Simulation summary

PBEsol gives V3Ru2Fe2 (C2/m) (spiral magnetic structure, 120° turn angle) a max. atomic spin moment m_s of 1.220 μB and an energy relative to the FM-initialized state of 63.51 meV per Fe atom.
HSE06 predicts that PdNi7 (P-6m2) (remark: doubtful: the cell isn't fully relaxed) has a calculated energy band gap of 0.0 eV.
SevenNet-l3i5+D3(BJ) (machine-learned potential) predicts that UO2H2 (R-3m) has a C44 of 8.48 GPa, a Poisson's ratio (Voigt–Reuss–Hill average) of 0.288, a v_L (polycrystal) of 3.192 km/s, a S-wave velocity of the polycrystalline material of 1.742 km/s and a Debye characteristic temperature from elastic data of 229.8 K.
HSE06 predicts that Pb2Se3 (R-3c) (+0.5% (0001) biaxial strain) has a DOS near E_F (about ±0.2 eV) of 0.648 states/eV per atom.
r²SCAN+D3(BJ)-ATM predicts that Ca2RuZnO6 (I4/m) has a net magnetization of 0.2 μ_B/atom.
PBE+U predicts that Tb3Eu2BSi3 (P63/mcm) has a lattice parameter a of 8.828 Å and a c-axis length of 6.428 Å.
MACE-MPA-0 (machine-learned potential) predicts that Cd4SnS4Te (R3m) has a bulk modulus B_0 of 58 GPa.
MACE-MPA-0 (machine-learned potential) gives LaNiGe (P63/mmc) a C44 of 24.43 GPa, a Poisson's ratio (Voigt–Reuss–Hill average) of 0.367, a v_L (polycrystal) of 3.842 km/s, a S-wave velocity of the polycrystalline material of 1.760 km/s and a Debye characteristic temperature from elastic data of 212.2 K.
PET-OMat-S (machine-learned potential) gives CaZrN2 (P4/nmm) a bulk modulus B_0 of 112 GPa.
HSE06 predicts that Pt3Cu5 (Cmmm) (remark: doubtful: it includes the strain energy of another functional's geometry) has a ΔH_f of -0.2 eV/atom.
HSE06 gives AgSnTlS3 (Cmcm) (+1.6% (001) biaxial strain) a calculated energy band gap of 1.0 eV.
SCAN predicts that InGaAlP3 (P3m1) has an average volume per atom of 22 Å³/atom.